Formula; Space group; Case; Method; Remark; Result
h-BN; P63/mmc; Zn on B's site; r2SCAN+rVV10 with HSE06 band edges + a polaron self-interaction correction; "such peaks were too low in GaN; this method missed its lab check on levels"; PL peak position for radiative electron capture by the 0 charge state 2.48 eV
a-HfO₂ with a surface OH coverage of 6.7 per nm²; -; "reaction [C6H5N]H* + Hf(NMe2)4 → [C6H5N]Hf(NMe2)3* + HNMe2 (Hf(NMe2)4 = tetrakis(dimethylamido)hafnium) at a full inhibitor layer of aniline (bound by aniline + OH* → C6H6N* + H2O; 4.2 per nm²), less one molecule per cell,, 1.19 nm² cell, gas at 10 Pa"; transition-state theory on HSE06-D3(BJ)//r2SCAN+rVV10; "not checked against measurements; one patch of a glass that a learned potential made; with estimated vibrations"; log10(k/s⁻¹) from the adsorbed state at 250 °C -3.8
InAs; F-43m; zinc on an indium site at an antiphase domain boundary lying on (110), after sliding sideways from the ideal structure, charge -1; r2SCAN meta-GGA; not checked against measurements; "segregation energy at the site closest to the fault plane (negative = bound) 0.106 eV; E_seg at the most stable site near the fault, negative for binding -0.016 eV"
sinoite (Si₂N₂O); -; defect pair of a vacant Si site and F on the O site, charge -2, spin 1/2, about C1 symmetry, nucleus: F with 1 Si at 1.58 Å, part of the defect, 3.0 Å from the atom with the most spin; HSE06 hybrid DFT; in a test radical the isotropic part was over 25% off the all-electron value; "¹⁹F principal hyperfine coupling constant (smallest in magnitude) 0.15 MHz; intermediate-magnitude principal value of the ¹⁹F hyperfine tensor -10.1 MHz; largest-magnitude principal value of the ¹⁹F hyperfine tensor -11.4 MHz; AFC^core(¹⁹F) -1.26 MHz"
La₃Pd₄; R-3; r2SCAN structure; PBEsol + Boltzmann transport with a constant relaxation time; "the same calculation in r2SCAN missed its lab check on Hall coefficients for a constant mean free path; the mean Hall coefficient's sign depends on the scattering that is assumed; so anisotropic that a polycrystal's value can lie far from the mean"; "ordinary Hall coefficient R0 at 295 K in a weak field parallel to a (negative for electron-like carriers) 1.02 ×10⁻¹⁰ m³/C; normal Hall coefficient at 295 K in a weak magnetic field parallel to c (negative for n-type conduction) 6.85 ×10⁻¹⁰ m³/C; 295 K ordinary Hall coeff. (low field, avg. over directions, − for electrons, + for holes) 2.96 ×10⁻¹⁰ m³/C"
reaction Al(CH3CH(CH2)CH3)3* → Al(CH3CH(CH2)CH3)2* + CH3CH(CH2)CH3* on Al-terminated γ-TiAl(110); -; -; rev-vdW-DF2; this method puts whole depositions too far uphill; reaction energy at infinite separation of the adsorbed species -0.36 eV
gaseous trimethyl(trimethylphosphine)gold (AuMe3(PMe3)); -; "C atom (bonded to 3 H and P; one of 3 alike), isolated molecule"; PBEsol ΔSCF on r2SCAN+rVV10 geometries; its lab check passed, but lacked some of these elements; "EB(C 1s) (E_vac = 0, calibrated to one experimental line) 290.82 eV; C 1s core-level shift with respect to C bound to 4 H atoms in gaseous CH₄ -0.02 eV"
Zr5ZnSn3; P63/mcm; r2SCAN structure; r2SCAN + Boltzmann transport with a constant mean free path; not checked against measurements; "transverse ordinary magnetoresistance Δρ/ρ0 (three-axis mean, B × mean free path = 100 T·nm) 3.3 %; transverse ordinary magnetoresistance Δρ/ρ0 (three-axis mean, B × mean free path = 1000 T·nm) 75 %; ordinary (orbital) longitudinal magnetoresistance averaged over three axes at a field–mean-free-path product of 100 T nm 1.9 %; ordinary (orbital) longitudinal magnetoresistance averaged over three axes at a field–mean-free-path product of 1000 T nm 32 %"
gaseous ZnCl(NH2)⁺; -; doublet, cation of: amidochlorozinc; ωB97X-D3(BJ); -; "Hirshfeld charge on Zn 0.74 e; Hirshfeld charge on Cl -0.15 e; q_Hirshfeld(NH2 ligand) 0.42 e; Hirshfeld spin population on the Zn atom 0.04; Hirshfeld spin population on the Cl atom 0.01; Hirshfeld spin density on the amido ligand 0.95"
gas-phase dissociative ionization e⁻ + MoCp2(OMe)2 → MoCp2(OMe)⁺ + OCH3 + 2 e⁻; -; -; r2SCAN-D4//ωB97X-D3(BJ); not checked against measurements; 0 K thermochemical threshold energy 7.86 eV
gaseous NiF2; -; 10 Pa in 100 Pa of N2; unimolecular rate theory on r2SCAN-D4//PBE0-D3(BJ); "the same calculation in ωB97M-V missed its lab check on main-group rates; the program warned about an electronic state"; "log10 of an upper bound on the total one-step unimolecular decomposition rate in s⁻¹ at 100 °C -60.0; log10 of an upper bound on the total one-step unimolecular decomposition rate in s⁻¹ at 200 °C -45.0; log10 of an upper bound on the total one-step unimolecular decomposition rate in s⁻¹ at 300 °C -35.3; log10 of an upper bound on the total one-step unimolecular decomposition rate in s⁻¹ at 400 °C -28.5"
bare amorphous InGaZnO4; -; "C atom (in C6H16NSi; bonded to 3 H and C; one of 4 alike) of reacted SiH3(NiPr2) (split into C6H16NSi (on Ga and O) and H (on Zn)), coverage 0.86 per nm²"; r2SCAN ΔSCF on r2SCAN+rVV10 geometries; "its lab check passed, but had no case like this; one small patch, and a learned potential made the glass; other products may be lower"; C 1s XPS binding energy referred to the vacuum level of the surface before adsorption and calibrated to a single measured peak 290.77 eV